crystal	space group	method	enthalpy of mixing ΔH_mix from the I4/mcm end members Fe2B and Co2B [meV per atom]	ν_VRH	aggregate compressional wave velocity V_P [km/s]	speed of sound (shear waves, polycrystal) [km/s]	Debye characteristic temperature from elastic data [K]
iron cobalt boride Fe3CoB2	Fmm2	GGA-PBEsol	-9.733	0.262	7.739	4.396	711.5